Simulation summary

With SevenNet-l3i5 (machine-learned potential), we obtain for Pr2SOTe (F222) an energy of mixing ΔE$_{mix}$ (reference states: Pr$_{2}$O$_{2}$Te and Pr$_{2}$S$_{2}$Te, both in space group I4/mmm) of 200.4 meV per atom.
With MACE-MPA-0 (machine-learned potential), we obtain for the (1 1 0) MgTaIrZn surface (F$\bar{4}$3m) (17.7-Å-thick slab) a surface energy γ of 1.46 J/m^2.
With SevenNet-0 (machine-learned potential), we obtain for Mg$_{3}$CuS$_{2}$Te$_{2}$ (C2) a V/N of 26.4 Å3/atom.
Calculations on the (10$\bar{1}$1) Ba$_{2}$SrSb$_{2}$ surface (P$\bar{3}$m1) (12.3-Å-thick slab) with DFT (PBEsol) yield an EA of 1.93 eV.